DFT results

formula, symmetry, theory, result, lab value
Cs2TlPaF8, I-4m2, r2SCAN shifted to the HSE06 gap, onset of direct absorption at 1 per μm 5.42 eV; calculated onset above band gap 0.04 eV; onset of direct absorption at 10 per μm 5.45 eV; direct absorption at 589 nm 0.00 per μm; efficiency of an ideal solar cell 0.5 μm thick by direct absorption 0.0 %, -
monoclinic Sr2MgGa2, "C2/m, #12", DFT (r2SCAN), interband ε2 (0.5 eV) 41; interband ε2 (0.75 eV) 28; interband ε2 (1 eV) 26; interband ε2 (1.25 eV) 22; interband ε2 (1.5 eV) 20; interband ε2 (2 eV) 17, -
tetragonal ZrCoRuSi2, "I-4m2, #119", DFT (r2SCAN), shear modulus 104 GPa; Young's modulus 267 GPa; Poisson ratio 0.28; density 7.07 g/cm³; hydrostatic bulk modulus 199 GPa; universal anisotropy index 0.09, -
orthorhombic Au14InGe, "Amm2, #38", DFT (r2SCAN), "electrons per atom (filled shells, Au 5d) 9.7; band centre from the Fermi level (filled shells, Au 5d) -4.35 eV; electrons per atom (filled shells, In 5s) 1.3; band centre from the Fermi level (filled shells, In 5s) -6.18 eV; electrons per atom (filled shells, In 5p) 2.3; band centre from the Fermi level (filled shells, In 5p) -4.66 eV", -
hexagonal SrLa4Si3O13, "P63, #173", r2SCAN shifted to the HSE06 gap, refractive index at 589 nm (across c) 1.84; refractive index at 589 nm (along c) 1.83, "SrLa4Si3O13 (P63/m): refractive index = 1.792 (single crystal, in the basal plane, Nd-doped laser crystal), refractive index = 1.764 (single crystal, along c, Nd-doped laser crystal)"
Yb5O4(SeO3)2Cl3, C2/m, DFT (r2SCAN), volume 15.5 Å³ per atom, -
tetragonal MoSb, "P4/nmm, #129", r2SCAN+rVV10, states at the Fermi level 0.49 per eV per atom, -
CuIrF6, C2/c, r2SCAN+U, mean Bader charge (Cu) 1.48 e; mean Bader charge (Ir) 2.21 e; mean Bader charge (F) -0.62 e, -
monoclinic Fr6H5F, "C2/m, #12", r2SCAN+rVV10, mean Bader charge (Fr) 0.78 e; mean Bader charge (H) -0.76 e; mean Bader charge (F) -0.90 e, -
rhombohedral RbNa2NpI6, "R3, #146", r2SCAN+rVV10, site moments (Np) 3.86 μB, -
BiSb3, R-3m, r2SCAN+rVV10, interband ε2 (3 eV) 12; interband ε2 (5 eV) 4.5, -
Sr2Au3Zn4Bi, P-4m2, DFT (r2SCAN), mean Bader basin volume (Sr) 19.8 Å³; mean Bader basin volume (Au) 29.1 Å³; mean Bader basin volume (Zn) 16.9 Å³; mean Bader basin volume (Bi) 30.3 Å³, -
monoclinic Mg2VWO6, "P21/c, #14", r2SCAN+U, volume 10.2 Å³ per atom, -
monoclinic zinc orthotitanate, "C2/m, #12", DFT (r2SCAN), distance to the next valence band 0.00 eV, -
orthorhombic CoNiPd2As2, "Ibam, #72", DFT (r2SCAN), mean Bader basin volume (Co) 10.3 Å³; mean Bader basin volume (Ni) 10.5 Å³; mean Bader basin volume (Pd) 16.4 Å³; mean Bader basin volume (As) 14.9 Å³, -
CaZrO3, P4/mbm, DFT (r2SCAN), distance to the next valence band 0.00 eV, -